Computed values

TASK predicts that substitutional gallium on the silicon site (Ga_Si) (site 2 of 3) in Ru7Ge2Si5 (space group P4/mmm) (doped with 20% gallium) has a DOS within ~0.4 eV of EF of 0.167 states/eV per atom.